DFT results

Within r2SCAN+U, Na2Ti3Cl8 (C2/m, no. 12) is found to have a computed bandgap energy of 2.08 eV.
Electrons in zinc-blende GaSb (F-43m) was studied in r2SCAN + SOC (remark: The undoped crystal's own electrons and holes change the coefficient by 10 μV/K or more up to 10¹⁸ per cm³ at 600 K and up to 10¹⁹ at 900 K, and the second set's often at heavier doping and lower temperature too. Those values hang on the gap, and on giving electrons and holes the same relaxation time. r2SCAN usually makes a gap too narrow. HSE06 gives these bands a gap of 0.66 eV), where its thermoelectric power at 900 K and a carrier density of 1e+18 cm⁻³ equals -255 μV/K, its thermoelectric power at 900 K and a carrier density of 1e+19 cm⁻³ equals -328 μV/K and its thermoelectric power at 900 K and a carrier density of 1e+20 cm⁻³ equals -192 μV/K.
Within DFT-r2SCAN, RuSi (C2/m) is found to have a percent change in lattice parameter a per 1% change in volume of 0.20, a Δb/b (%) per 1% ΔV/V of 0.42 and a Δc/c (%) per 1% ΔV/V of 0.35.
Measurements on K2ZnO2 (Ibam) find a density of 3.45 g/cm³ (single crystal, X-ray density). Within DFT-r2SCAN, K2ZnO2 (Ibam, no. 72) is found to have an energy above the hull (EAH) of 0.0 meV/atom, an E_coh of 3.25 eV/atom and a ρ_calc of 3.49 g/cm³.
Rh2FeGa (Fm-3m, no. 225) was studied in DFT-PBEsol, where its current-weighted carrier mean free path ℓ (300 K) equals 45 nm and its net majority-spin polarisation of the electric current equals 97 %.
ordered MgGeAs1.5P0.5 (C2, no. 5) was studied in DFT-r2SCAN, where its isochoric specific heat capacity (298 K) equals 0.403 J/g·K.
Within HSE06 + SOC, p-type conduction in C7H6CuIN4 (C2, no. 5) (remark: The holes are so heavy that they may hop rather than move in bands, which the calculation assumes) is found to have a maximum power factor divided by relaxation time at 300 K of 3.2 ×10¹⁰ W/(m K² s), a maximum power factor divided by relaxation time at 600 K of 3.2 ×10¹⁰ W/(m K² s) and a maximum power factor divided by relaxation time at 900 K of 3.3 ×10¹⁰ W/(m K² s).
Within HSE06 + SOC, mobile electrons in LiMnO4·3H2O (P63mc, no. 186) (remark: The electrons are so heavy that they may hop rather than move in bands, which the calculation assumes) is found to have a thermoelectric power at 900 K and a carrier density of 1e+18 cm⁻³ of -903 μV/K, a thermoelectric power at 900 K and a carrier density of 1e+19 cm⁻³ of -704 μV/K, a thermoelectric power at 900 K and a carrier density of 1e+20 cm⁻³ of -506 μV/K and a thermoelectric power at 900 K and a carrier density of 1e+21 cm⁻³ of -305 μV/K.